When interstitial O solute at the asymmetric 53° boundary with planes (12 -10 -2 3) and (-4 -6 10 13) in hcp Ru (site ranked 2 of 161 by stability with a machine-learned interatomic potential (1 = most stable), 0.77 solute atoms/nm²) is calculated with PBEsol (remark: not checked against measurements), the segregation energy, E_seg = E(segregated) − E(most stable site in bulk Ru) is -2.64 eV.